Within GLLB-SC, vacancy-ordered double perovskite Rb2TeCl6 (-3.6% equibiaxial strain in (001)) is found to have a harmonic mean of the directional hole effective masses of 1.885 m_0.
BiV3Li2O8 [C2/c, No. 15] was studied in PBE+U, where its cell parameter a equals 10.49 Å, its unit cell dimension b equals 5.980 Å, its lattice parameter c equals 11.92 Å and its cell angle beta (conventional cell) equals 107.9 degrees.
Within PBE+D3(BJ), GaInS2 [R3m, No. 160] is found to have a lowest zone-center optical phonon frequency (negative if imaginary) of 56.79 1/cm.
Within GW (G₀W₀@PBEsol), SnSi4C5 [P3m1, No. 156] is found to have a calculated Eg (direct) of 3.276 eV.